Ga dangling bond (backed by two As and one O) with added NH2 near the interface of Al2O3 on Ga-terminated GaAs(001), interface 1 (cation-terminated upper (001) face of GaAs under Al2O3), 0.7 Å into GaAs; HISS (remark: one site in one model; the site was built around H, so may be tight; a lower structure may be missing; the passivant also bonds to other atoms; not checked against measurements); energy of the passivation reaction with N2 and H2 molecules as atom reservoirs, Fermi level at the mid-gap of GaAs, exothermic < 0: -1.98 eV; passivation energy ΔE_pass with NH3 as precursor and 1/2 H2 as by-product (negative = exothermic), E_F at midgap of GaAs: -0.76 eV